1. Ni(C₄H₃O₆)(H₂O)₃⁻ (aq), octahedral, triplet, ligand bound by 1 alcohol O and 2 carboxyl O, protonated at alcohol O; ligand, in any protonation state: L-tartrate: B3LYP-D4/C-PCM with no outer waters bond length from Ni to the ligand's alcohol O 1.980 Å, shortest bond length from Ni to the ligand's carboxyl O 2.062 Å, longest bond length from Ni to the ligand's carboxyl O 2.083 Å, shortest bond length from Ni to water 2.133 Å, longest bond length from Ni to water 2.142 Å
2. Al₂O₃, primary O recoil, corundum structure, PKA coordinated by 4 Al, 190-atom supercell, T = 0 K, recoil direction about 3° from [11-20] and 24° from the direction to a bonded neighbor, impact parameter 0.2 Å with the O atom 4.8 Å ahead, single trajectory at a PKA energy of 42.8 eV: r²SCAN molecular dynamics distance of the struck atom from its site (at 28.74 fs) 3.06 Å, distance of the struck atom from its site (at 42.77 fs) 3.51 Å, distance of the struck atom from its site (at 61.84 fs) 3.59 Å, distance of the struck atom from its site (at 94.38 fs) 3.97 Å, distance of the struck atom from its site (at 138.94 fs) 3.98 Å, distance of the struck atom from its site (at 210.92 fs) 4.22 Å
3. isolated neutral Mg–Zr atom pair, energy: CM frame, scattering: classical, potential: repulsive part, state: lowest found: scalar-relativistic Hartree-Fock (remark: not checked against measurements) momentum-transfer cross section (at 100 eV) 3.79 Å², momentum-transfer cross section (at 300 eV) 2.06 Å², momentum-transfer cross section (at 1000 eV) 0.996 Å², momentum-transfer cross section (at 3000 eV) 0.463 Å²
4. gas-phase ion-pair formation e⁻ + W(iPr)F5 → WF5⁻ + iPr⁺ + e⁻: r²SCAN-D4//ωB97X-D3(BJ) (remark: not checked against measurements) thermochemical threshold energy at 0 K 7.27 eV
5. AlMe2Cl adsorbed on fluorinated monoclinic HfO2(001), with 7.6 bridging F per nm², molecularly adsorbed at 0.95 per nm²: ωB97M-V//r²SCAN+rVV10 (remark: not checked against measurements; one of several forms of this termination; the surface is metastable, as it has a lower form) adsorption energy (against half a free [AlMe2Cl]2 molecule) -1.51 eV
6. the gas-phase reaction AlH2(OH) → AlH + H2O: PBE0-D3(BJ) (remark: not checked against measurements) reaction enthalpy at 298 K 249.7 kJ/mol, reaction entropy at 298 K and 1 bar 124 J/(mol K)
7. Al₄Ca (space group I4/mmm, tetragonal), Al-rich by 0.2 at.%: PBEsol + transition-state theory with r²SCAN vibrations (remark: the same calculation in r2SCAN missed its lab check on diffusion in compounds; a lower path may exist) Arrhenius activation energy at 300 °C of the net-transport (not tracer) diffusivity of Al (in the basal plane) 0.69 eV, log10 of the net-transport (not tracer) diffusivity of Al in cm²/s at 100 °C (in the basal plane) -12.2, log10 of the net-transport (not tracer) diffusivity of Al in cm²/s at 300 °C (in the basal plane) -9.0, log10 of the net-transport (not tracer) diffusivity of Al in cm²/s at 400 °C (in the basal plane) -8.1
8. cerium-doped HfO₂, antipolar orthorhombic phase (Pbca), dopant concentration 6.25% of cation sites, cell and ions relaxed to zero stress, single Hf₃₀Ce₂O₆₄ SQS cell: r²SCAN+rVV10 mean Bader charge of Ce 2.41 e, mean Bader charge of Hf 2.73 e, mean Bader charge of O -1.36 e
9. isolated neutral P–Ca atom pair, most stable electronic state found, plus sign indicates excess positive charge on the Ca side: scalar-relativistic r²SCAN dipole moment (1 Å apart) 3.04 D, dipole moment (1.1 Å apart) 1.78 D, dipole moment (1.2 Å apart) 1.88 D, dipole moment (1.3 Å apart) 1.74 D, dipole moment (1.4 Å apart) 1.18 D, dipole moment (1.5 Å apart) 0.70 D
10. bare Mo(110), reaction C5H13O2Si* + H2O → C5H14O2Si + OH* at a full inhibitor layer of trimethoxy(propyl)silane (bound by Si(nPr)(OMe)3 → SiC5H13O2* + CH2O* + ½ H2; 2.0 per nm²), 1.54 nm² cell: rev-vdW-DF2//r²SCAN+rVV10 (remark: r2SCAN+rVV10 missed its lab check on layers' densities and losses; other bonds change too) reaction energy (from the separated reactants to the adsorbed products) -0.70 eV, reaction energy (from the separated reactants to the separated products) 0.54 eV, desorption energy of the gaseous product 1.24 eV
11. gas-phase reaction B(NEt2)3 → B(NHEt)(NEt2)2 + C2H4: transition-state theory on PBE0-D3(BJ) (remark: not checked against measurements) log10 of the high-pressure rate constant in s⁻¹ (200 °C) -18.8, log10 of the high-pressure rate constant in s⁻¹ (300 °C) -13.0, log10 of the high-pressure rate constant in s⁻¹ (400 °C) -9.0
12. fluorine interstitial in the subsurface region of C54-TiSi₂(111) (Si-terminated), axes a < b < c, the most weakly bound atom of an adsorbed layer of 4.4 F atoms/nm² (3 per cell), with the others left on the surface, most stable site up to 2.15 Å deep: r²SCAN+rVV10 on rescaled rev-vdW-DF2 geometries (remark: the same calculation in rev-vdW-DF2 missed its lab check on pure metals; the clean surface is partly reconstructed; reference state: metastable, as a structure with another adatom moved lies lower) energy relative to F on the surface 2.86 eV